Calculated properties

| Compound | System | Theory | Result |
|---|---|---|---|
| transition state of the gas-phase silylation Ru(Me-amd)2(CO)2 + SiH2Cl2 → Ru(Me-amd)(SiHCl2)(CO)2 + HMe-amd | singlet path; HMe-amd: N,N'-dimethylacetamidine, Me-amd: N,N'-dimethylacetamidinate | ωB97X-D3(BJ) | d(Ru–N) of the breaking bond 2.07 Å; Mayer bond order of the breaking Ru–N bond 0.75; d(H–Si) of the breaking bond 1.68 Å; Mayer bond order of the breaking H–Si bond 0.41; bond-forming Ru···Si distance 2.47 Å; Mayer bond order of the developing ruthenium–silicon bond 0.53 |
| product complex of the gas-phase protolysis Ru(Me-amd)2(CO)2 + H2O2 → Ru(Me-amd)(OOH)(CO)2 + HMe-amd | singlet; HMe-amd: N,N'-dimethylacetamidine, Me-amd: N,N'-dimethylacetamidinate | ωB97X-D3(BJ) | r(Ru–N) of the scissile bond 2.14 Å; Mayer bond index of the Ru-N bond that the reaction cleaves 0.43; r(H–O) of the scissile bond 1.64 Å; Mayer bond index of the H-O bond that the reaction cleaves 0.16; Ru-O internuclear distance for the bond formed in going from reactants to products 2.08 Å; Mayer bond order of the new Ru–O bond made by the reaction 0.58 |